Calculated properties

[r2SCAN+rVV10] Pb2PuO4 [P4/nmm]: formation energy = -2.26 eV atom⁻¹
[r2SCAN+rVV10] CuMnSe2 [Pna21]: formation energy = -0.52 eV atom⁻¹
[r2SCAN0] double perovskite K2LiScF6: formation energy = -3.70 eV atom⁻¹
[r2SCAN+U] MnF3 [P312]: formation energy = -2.65 eV atom⁻¹ [experimental value: MnF3 (C2/c): formation enthalpy -1071 kJ/mol (298.15 K)]